## Ba2MgZn3Si4 in P-4m2
r2SCAN meta-GGA results
remark: metallic, and in good metals electrons carry most of the heat
Pugh ratio (K/G): 1.41
vl: 5.05 km/s
transverse speed of sound: 3.05 km/s
average elastic wave velocity vm: 3.37 km/s
Debye temperature: 362 K
amorphous limit of the lattice thermal conductivity: 0.81 W m-1 K-1

## Bi5MnPr3 in #193
r2SCAN+rVV10 results
Pr 5d orbital occupancy per atom: 2.2
Mn 3d orbital occupancy per atom: 5.5
band center ε_3d − EF of occupied Mn states: -3.48 eV
Bi 6s orbital occupancy per atom: 1.7
band center ε_6s − EF of occupied Bi states: -10.84 eV
Bi 6p orbital occupancy per atom: 3.5